Computed values

| compound | method | most stable charge with Fermi level in mid gap [e] | highest stable charge [e] | lowest stable charge [e] |
|---|---|---|---|---|
| interstitial manganese within the layer of free-standing single-layer 2H-MoSe2 | dielectric-dependent range-separated hybrid r2SCAN | 0.00 | 1 | -1 |